DFT results

- amorphous In-Zn oxide (In:Zn = 5:1), In atom (bonded to 5 O; to 4 O without the defect; 3.12 Å from the defect) at interstitial H (charge -1; as H on metal; nearest metals Zn at 1.7 Å, In at 2.2 Å, In at 2.4 Å, Zn at 3.1 Å and In at 3.1 Å): DFT (r2SCAN) (remark: not checked against measurements; a learned potential made the glass; usually not the lowest form at this charge; includes a lasting rearrangement of the glass; without the cell's charged background, about 0.2 eV higher per unit of positive charge; with the core hole its sign may differ) In 1s XPS binding energy shift (initial-state approximation) referenced to the mean of all In sites in the defect-free film -0.14 eV, In 1s binding energy shift in the initial-state approximation, relative to the same atom without the defect -0.04 eV
- amorphous In-Ga-Zn-O (In:Ga:Zn = 3:1:1), In atom (bonded to 5 O; 3.37 Å from the defect) at an O vacancy with one H 3.9 Å away (charge -1; as H on metal; the missing O was bonded to 2 In and 1 Zn; the metals nearest to the vacant site are Ga at 1.1 Å, Zn at 1.8 Å, Zn at 2.0 Å, In at 3.3 Å and Zn at 3.4 Å): DFT (r2SCAN) (remark: not checked against measurements; a learned potential made the glass; it may ionize in a larger cell; metals trap two of the electrons, and in HSE06 such forms are almost never as stable as charge +1; without the cell's charged background, about 0.2 eV higher per unit of positive charge; with the core hole its sign may differ) In 1s XPS binding energy shift (initial-state approximation) referenced to the mean of all In sites in the defect-free film 0.10 eV, In 1s binding energy shift in the initial-state approximation, relative to the same atom without the defect -0.02 eV
- a-InGaO (In:Ga = 3:1), In atom (bonded to 5 O; 2.85 Å from the defect) at an O vacancy (charge +2; the missing O was bonded to 3 In; nearest metals In at 2.5 Å, In at 2.6 Å, In at 2.9 Å, Ga at 3.1 Å and In at 3.2 Å): DFT (r2SCAN) (remark: not checked against measurements; a learned potential made the glass; includes a lasting rearrangement of the glass; without the cell's charged background, about 0.2 eV higher per unit of positive charge; with the core hole its sign may differ) In 1s XPS binding energy shift (initial-state approximation) referenced to the mean of all In sites in the defect-free film 0.33 eV, In 1s binding energy shift in the initial-state approximation, relative to the same atom without the defect 0.18 eV
- amorphous In-Ga oxide (In:Ga = 1:2), In atom (bonded to 6 O; 3.91 Å from the defect) at interstitial H (charge -1; as a hydroxyl; nearest metals Ga at 2.4 Å, Ga at 2.5 Å, Ga at 2.5 Å, In at 2.9 Å and Ga at 3.2 Å): DFT (r2SCAN) (remark: not checked against measurements; a learned potential made the glass; metals trap two of the electrons, and in HSE06 such forms are almost never as stable as charge +1; without the cell's charged background, about 0.2 eV higher per unit of positive charge; with the core hole its sign may differ) In 1s XPS binding energy shift (initial-state approximation) referenced to the mean of all In sites in the defect-free film -0.47 eV, In 1s binding energy shift in the initial-state approximation, relative to the same atom without the defect -0.15 eV
- amorphous In-Ga-Zn-O (In:Ga:Zn = 3:1:2), In atom (bonded to 6 O; 3.58 Å from the defect) at interstitial H (charge +1; as a hydroxyl; nearest metals Ga at 2.3 Å, In at 2.7 Å, In at 2.7 Å, In at 2.9 Å and In at 2.9 Å): DFT (r2SCAN) (remark: not checked against measurements; a learned potential made the glass; includes a lasting rearrangement of the glass; without the cell's charged background, about 0.2 eV higher per unit of positive charge; with the core hole its sign may differ) In 1s XPS binding energy shift (initial-state approximation) referenced to the mean of all In sites in the defect-free film 0.03 eV, In 1s binding energy shift in the initial-state approximation, relative to the same atom without the defect -0.08 eV
- a-InZnO (In:Zn = 2:1), In atom (bonded to 6 O; 3.02 Å from the defect) at interstitial H (charge +1; as a hydroxyl; nearest metals In at 2.6 Å, In at 2.7 Å, In at 2.8 Å, In at 2.9 Å and In at 3.0 Å): DFT (r2SCAN) (remark: not checked against measurements; a learned potential made the glass; without the cell's charged background, about 0.2 eV higher per unit of positive charge; with the core hole its sign may differ) In 1s XPS binding energy shift (initial-state approximation) referenced to the mean of all In sites in the defect-free film -0.03 eV, In 1s binding energy shift in the initial-state approximation, relative to the same atom without the defect 0.14 eV
- a-In2O3, In atom (bonded to 6 O; 2.68 Å from the defect) at interstitial H (charge +1; as a hydroxyl; nearest metals In at 2.6 Å, In at 2.6 Å, In at 2.6 Å, In at 2.7 Å and In at 2.8 Å): DFT (r2SCAN) (remark: not checked against measurements; a learned potential made the glass; without the cell's charged background, about 0.2 eV higher per unit of positive charge; with the core hole its sign may differ) In 1s XPS binding energy shift (initial-state approximation) referenced to the mean of all In sites in the defect-free film 0.34 eV, In 1s binding energy shift in the initial-state approximation, relative to the same atom without the defect 0.15 eV
- amorphous In-Ga-Zn-O (In:Ga:Zn = 2:3:1), In atom (bonded to 5 O; 3.47 Å from the defect) at an O vacancy (charge 0; the missing O was bonded to 1 In, 1 Ga and 1 Zn; nearest metals In at 1.8 Å, Ga at 2.0 Å, Zn at 2.2 Å, In at 3.3 Å and In at 3.5 Å): DFT (r2SCAN) (remark: not checked against measurements; a learned potential made the glass; includes a lasting rearrangement of the glass; with the core hole its sign may differ) In 1s XPS binding energy shift (initial-state approximation) referenced to the mean of all In sites in the defect-free film 0.06 eV, In 1s binding energy shift in the initial-state approximation, relative to the same atom without the defect -0.06 eV
- amorphous In-Ga-Zn-O (In:Ga:Zn = 2:1:2), In atom (bonded to 6 O; 2.65 Å from the defect) at interstitial H (charge -1; as a hydroxyl; nearest metals In at 2.6 Å, Zn at 2.6 Å, Zn at 2.6 Å, In at 2.7 Å and In at 2.8 Å): DFT (r2SCAN) (remark: not checked against measurements; a learned potential made the glass; it may ionize in a larger cell; metals trap two of the electrons, and in HSE06 such forms are almost never as stable as charge +1; without the cell's charged background, about 0.2 eV higher per unit of positive charge; with the core hole its sign may differ) In 1s XPS binding energy shift (initial-state approximation) referenced to the mean of all In sites in the defect-free film -0.16 eV, In 1s binding energy shift in the initial-state approximation, relative to the same atom without the defect -0.44 eV
- a-InZnO (In:Zn = 1:1), In atom (bonded to 5 O; to 6 O without the defect; 2.80 Å from the defect) at an O vacancy holding two H (charge +2; as one H on metal and a hydroxyl; the missing O was bonded to 3 In and 1 Zn; nearest metals Zn at 1.8 Å, In at 2.2 Å, In at 2.3 Å, In at 2.8 Å and In at 3.0 Å): DFT (r2SCAN) (remark: not checked against measurements; a learned potential made the glass; without the cell's charged background, about 0.2 eV higher per unit of positive charge; with the core hole its sign may differ) In 1s XPS binding energy shift (initial-state approximation) referenced to the mean of all In sites in the defect-free film 0.23 eV, In 1s binding energy shift in the initial-state approximation, relative to the same atom without the defect 0.11 eV
- a-InGaO (In:Ga = 2:1), In atom (bonded to 4 O; to 5 O without the defect; 3.47 Å from the defect) at interstitial H (charge -1; as H on metal; nearest metals In at 1.8 Å, In at 2.0 Å, Ga at 2.7 Å, In at 3.5 Å and In at 3.6 Å): DFT (r2SCAN) (remark: not checked against measurements; a learned potential made the glass; usually not the lowest form at this charge; includes a lasting rearrangement of the glass; without the cell's charged background, about 0.2 eV higher per unit of positive charge; with the core hole its sign may differ) In 1s XPS binding energy shift (initial-state approximation) referenced to the mean of all In sites in the defect-free film 0.60 eV, In 1s binding energy shift in the initial-state approximation, relative to the same atom without the defect 0.56 eV
- amorphous In-Ga-Zn-O (In:Ga:Zn = 4:1:1), In atom (bonded to 6 O; 2.83 Å from the defect) at interstitial H (charge -1; as a hydroxyl; nearest metals Zn at 2.4 Å, In at 2.5 Å, Zn at 2.7 Å, In at 2.8 Å and In at 3.0 Å): DFT (r2SCAN) (remark: not checked against measurements; a learned potential made the glass; it may ionize in a larger cell; metals trap two of the electrons, and in HSE06 such forms are almost never as stable as charge +1; without the cell's charged background, about 0.2 eV higher per unit of positive charge; with the core hole its sign may differ) In 1s XPS binding energy shift (initial-state approximation) referenced to the mean of all In sites in the defect-free film 0.16 eV, In 1s binding energy shift in the initial-state approximation, relative to the same atom without the defect 0.21 eV